First-principles data

Within ωB97X-D3(BJ), the gas-phase reaction Mo(MeCp)(CO)(NO) + Si(CH3)(OSiH3)3 → Mo(Si(OSiH3)3)(MeCp)(CH3)(CO)(NO) (second reactant: a molecular model of a methyl; surface modeled: a low-k organosilicate) is found to have a Hirshfeld charge on the Mo in the first reactant of 0.43 e, a Si-C distance (reacting bond in the second reactant) of 1.84 Å, a Si-C Mayer bond order (reacting bond in the second reactant) of 1.22 and a Hirshfeld charge on the Si at the reaction site in the second reactant of 0.57 e.